r²SCAN run on CaHgI2 (R-3m), +3% biaxial strain in the (11-20) plane finished: volume per atom = 45.6 A^3/atom
PBEsol run on Al2RuW (I4/mmm), on the lattice of WRuNi2 finished: basal-plane ρλ = 6.021 10⁻¹⁶ Ω m², ρλ along the c-axis = 6.815 10⁻¹⁶ Ω m²
PBEsol+DMFT run on Ir3Pd3Ge2Si (P-6) finished: maximum long-time d-shell magnetic moment in the paramagnetic phase = 0.025 Bohr magnetons, maximum short-time (τ = 0) d-shell moment = 0.754 Bohr magnetons, QP mass enhancement = 1.018
MACE-MPA-0 (machine-learned potential) run on VCu2RbS4 (Ama2), +4.5% shear strain between [100] and [010] finished: E(ε) − E(0) = 0.987 meV/atom, τ_shear = 0.283 GPa
HSE06 run on PtPd2Mn (P4/mmm) finished: shear sound speed (polycrystalline) = 2.293 km s⁻¹, Debye temperature ΘD from the average sound velocity = 309.7 K
PBEsol run on RbAsCl3F (P1) (remark: doubtful) finished: electron effective mass m* = 2.07 m₀
HSE06+D3(BJ) run on TiHfSe2Te2 (P2/m), +1% uniaxial strain along [010] finished: volume per atom = 24.5 A^3/atom
r²SCAN run on Ti2ZrHfN4 (Pmmm) finished: volume per atom = 10.8 A^3/atom
vdW-DF3-opt2 run on CuSr (R-3m) finished: volume per atom = 29.8 A^3/atom
MS0 run on Be3MgO4 (Cm) finished: enthalpy of mixing ΔH_mix from the P63mc end members BeO and MgO = 144.1 meV/atom
PET-OMAD-S (machine-learned potential) run on BeMg3O4 (P63mc) finished: volume per atom = 10.5 A^3/atom
SOGGA11 run on GaIn3PAs3 (Amm2) (remark: without LO-TO splitting) finished: top zone-centre optical mode = 290 cm⁻¹
PBEsol run on PtSnGe (F-43m) finished: bulk modulus B = 118 GPa
PBEsol run on Zn2CdBeTe4 (R3m) finished: electron effective mass m* = 0.10 m₀
PBEsol run on SnHfGe2O8 (P2/m) (remark: without LO-TO splitting) finished: top zone-centre optical mode = 792 cm⁻¹
HSE06 run on AlIn4CuTe8 (P-42m) (remark: without LO-TO splitting) finished: top zone-centre optical mode = 318 cm⁻¹
r²SCAN run on Zn3Hg3SeTe5 (P3m1), at 1.5 GPa (remark: doubtful: two programs disagree under PBEsol) finished: length of lattice vector c = 21.83 Å
HISS run on Li2Ca2SeTeF2 (P4mm) finished: C13 = 30.87 GPa, C33 = 80.61 GPa, C44 = 26.16 GPa, Poisson's ratio (Voigt–Reuss–Hill average) = 0.261, speed of sound (longitudinal, polycrystalline) = 4.830 km s⁻¹, shear sound speed (polycrystalline) = 2.748 km s⁻¹
PBEsol+U run on delafossite CuLaO2 (R-3m), +2.4% biaxial strain in the (0001) plane, other dimensions held finished: E(ε) − E(0) = 13.56 meV/atom, mean in-plane stress σ∥ (positive = tensile) = 5.113 GPa
SOGGA run on BaAu2Sn2 (I4/mmm), on the lattice of BaAu2Ga2 finished: density of states N(E) averaged over approximately EF ± 0.2 eV = 0.396 states/eV per atom
PBEsol run on Be2HgMg2S5 (I-4m2), at 1.5 GPa (remark: without LO-TO splitting) finished: top zone-centre optical mode = 574 cm⁻¹
HSE06 run on In3Ru6TaZr2 (Cmmm) finished: E_f = -0.58 eV/atom
MACE-MPA-0 (machine-learned potential) run on Sn7Se4Te3 (R3m) (remark: without LO-TO splitting) finished: top zone-centre optical mode = 149 cm⁻¹
PBEsol run on TeSeO6 (R-3), +2.4% uniaxial strain along [0001] (remark: without LO-TO splitting) finished: top zone-centre optical mode = 718 cm⁻¹
r²SCAN run on Pd4InGaAl4 (C2/m), at 6 GPa (remark: without LO-TO splitting) finished: top zone-centre optical mode = 359 cm⁻¹
HSE06 run on Ga4P3N (P63mc) finished: theoretical VBM–CBM gap = 1.30 eV
r²SCAN run on Tl2PdF6 (Fm-3m), -2.25% uniaxial strain along [110], other dimensions held finished: theoretical VBM–CBM gap = 1.84 eV
PBEsol+D3 run on SnCsO6I (P312) finished: E_f = -1.15 eV/atom
r²SCAN run on C40 CrSi2 (P6222) finished: lattice parameter a = 4.365 Å, length of lattice vector c = 6.314 Å, volumetric mass density = 5.171 g/cm3, average nearest-neighbor distance = 2.452 Å, shortest Cr–neighbor distance in the first coordination shell = 2.454 Å, longest center-to-vertex distance in the Cr coordination polyhedron = 2.524 Å [expt.: a = 4.42 Å (γ hP9), density 4.91 g/cm³ (C40)]
HSE06 run on Sc3CdO (Pm-3m) (remark: without LO-TO splitting) finished: top zone-centre optical mode = 445 cm⁻¹
HSE06+D3 run on Pb2CdI6 (P-31m), -2.25% biaxial strain in the (0001) plane, other dimensions held (remark: without LO-TO splitting) finished: top zone-centre optical mode = 125 cm⁻¹
r2SCAN+rVV10 run on SnIn3Ni2 (Fmm2) (remark: doubtful) finished: enthalpy of mixing ΔH_mix from the I4/mcm end members NiIn2 and NiSn2 = -10.22 meV/atom